DFT results

[GLLB-SC] Zn2MgS2Se (I-4m2, #119): hole effective mass (harmonic mean over directions) = 0.494 m0
[PBEsol+D3] Al4PBi2Sb (I-42m, #121): hole effective mass (harmonic mean over directions) = 0.120 m0
[LDA] Ga2Al2SbAs3 (Cmm2, #35): hole effective mass (harmonic mean over directions) = 0.130 m0, polycrystalline shear modulus in the Voigt-Reuss-Hill approximation = 40.64 GPa, polycrystalline Young's modulus (Hill) = 101.8 GPa, ω_max(Γ) of the simulation cell = 366.1 cm^-1, isotropic Poisson ratio (VRH) = 0.252, empirical-model Hv = 6.137 GPa
[PBEsol] Al5P2As3 (I-4m2, #119): hole effective mass (harmonic mean over directions) = 0.296 m0, polycrystalline shear modulus in the Voigt-Reuss-Hill approximation = 41.78 GPa, polycrystalline Young's modulus (Hill) = 106.3 GPa, second-order elastic constant C11 = 142.3 GPa, second-order elastic constant C12 = 32.97 GPa
[LDA] InAlO3 (R3c, #161): hole effective mass (harmonic mean over directions) = 2.693 m0, polycrystalline shear modulus in the Voigt-Reuss-Hill approximation = 108.2 GPa, polycrystalline Young's modulus (Hill) = 273.8 GPa, ω_max(Γ) of the simulation cell = 694.5 cm^-1, ΔH_mix relative to In2O3 (R-3c) and Al2O3 (R-3c) = 40.47 meV atom⁻¹, isotropic Poisson ratio (VRH) = 0.265
[PBEsol] Zn2SeTe (P3m1, #156): hole effective mass (harmonic mean over directions) = 0.204 m0, polycrystalline shear modulus in the Voigt-Reuss-Hill approximation = 25.16 GPa, polycrystalline Young's modulus (Hill) = 65.67 GPa, second-order elastic constant C11 = 91.23 GPa, second-order elastic constant C12 = 41.64 GPa
[PBEsol] Ga3Al2AsSb4 (Imm2) (remark: doubtful: the gap is so narrow that the bands may be inverted): hole effective mass (harmonic mean over directions) = 0.066 m0
[r2SCAN] CdMnTe2 (P3m1) (remark: not the ground state): hole effective mass (harmonic mean over directions) = 0.271 m0, highest spin magnetic moment among all atomic sites = 4.412 μ_B
[PBE] La2Y2Sc3AlO12 (P-4) (remark: doubtful): hole effective mass (harmonic mean over directions) = 1.019 m0
[rev-vdW-DF2] GeSb2SeTe3 (R3m, #160), two-dimensional (2D) nanosheet, 1-layer (remark: doubtful: the gap is so narrow that the bands may be inverted): hole effective mass (harmonic mean over directions) = 0.333 m0
[PBEsol] Zr2GeSi3O12 (P2): hole effective mass (harmonic mean over directions) = 2.577 m0, polycrystalline shear modulus in the Voigt-Reuss-Hill approximation = 25.79 GPa, polycrystalline Young's modulus (Hill) = 64.59 GPa, ω_max(Γ) of the simulation cell = 1093 cm^-1, isotropic Poisson ratio (VRH) = 0.252, aggregate compressional wave velocity V_P = 4.887 km s⁻¹
[PBE] ZnMg3Si4N8 (R-3m, #166) (remark: doubtful): hole effective mass (harmonic mean over directions) = 0.969 m0
[rev-vdW-DF2] α-germanium monosulfide, two-dimensional (2D) nanosheet, layer count 4 (remark: doubtful): hole effective mass (harmonic mean over directions) = 2.248 m0
[r2SCAN] B6PN5 (P31m, #157): hole effective mass (harmonic mean over directions) = 0.634 m0
[PBE] ZrHfGe2O8 (I-4m2, #119): hole effective mass (harmonic mean over directions) = 2.419 m0, ω_max(Γ) of the simulation cell = 863.5 cm^-1
[PBEsol] InAlSr6N6 (P-6, #174): hole effective mass (harmonic mean over directions) = 1.548 m0, ΔH_mix relative to Sr3AlN3 (P63/m) and Sr3InN3 (P63/m) = 5.532 meV atom⁻¹
[rev-vdW-DF2] ZnPS3 (C2/m, #12), two-dimensional (2D) nanosheet, 1-layer: hole effective mass (harmonic mean over directions) = 0.495 m0
[rev-vdW-DF2] BN (P-6m2), sheet, 2 layers: hole effective mass (harmonic mean over directions) = 1.316 m0
[r2SCAN] Sn2ZrPb3O9 (Amm2, #38): hole effective mass (harmonic mean over directions) = 0.985 m0
[PBE+D3(BJ)] 3R-MoS2 (R3m), sheet, 1 layer: hole effective mass (harmonic mean over directions) = 0.577 m0
[PBEsol+D3] In4Se3S (C2/m, #12): hole effective mass (harmonic mean over directions) = 0.124 m0
[PBE] Mg2GeSnN4 (Pc, #7): hole effective mass (harmonic mean over directions) = 0.487 m0
[LDA] Al2Zn2MgSi3N8 (Pm, #6): hole effective mass (harmonic mean over directions) = 0.990 m0, ΔH_mix relative to Zn3Al2Si3N8 (Pm) and Mg3Al2Si3N8 (Pm) = 1.168 meV atom⁻¹
[PBE] Na2TaNbO6 (R3) (remark: doubtful): hole effective mass (harmonic mean over directions) = 3.412 m0
[LDA] ZnSnS2 (R3m, #160), two-dimensional (2D) nanosheet, layer count 2: hole effective mass (harmonic mean over directions) = 1.978 m0
[PBE] barium germanate (P63/mmc, #194): hole effective mass (harmonic mean over directions) = 2.286 m0
[PBE] Na4Zn2SnGeO8 (P-1) (remark: doubtful): hole effective mass (harmonic mean over directions) = 2.056 m0
[PBE] AlScBr2Cl4 (P-1, #2): hole effective mass (harmonic mean over directions) = 1.131 m0, ΔH_mix relative to ScAlCl6 (R-3) and ScAlBr6 (R-3) = 8.833 meV atom⁻¹
[PBE] Ga2In3P4As (R3m, #160): hole effective mass (harmonic mean over directions) = 0.082 m0, polycrystalline shear modulus in the Voigt-Reuss-Hill approximation = 35.20 GPa, polycrystalline Young's modulus (Hill) = 88.73 GPa, second-order elastic constant C11 = 113.4 GPa, second-order elastic constant C12 = 37.66 GPa
[PBE] scandium tantalate (I41md, #109): hole effective mass (harmonic mean over directions) = 2.054 m0
[r²SCAN+D3(BJ)] PtSnZr2S8 (C2/m, #12): hole effective mass (harmonic mean over directions) = 0.721 m0
[r²SCAN+D4] Bi4SeS5 (Pm, #6): hole effective mass (harmonic mean over directions) = 0.671 m0, ΔH_mix relative to Bi2Se3 (R-3m) and Bi2S3 (R-3m) = -2.757 meV atom⁻¹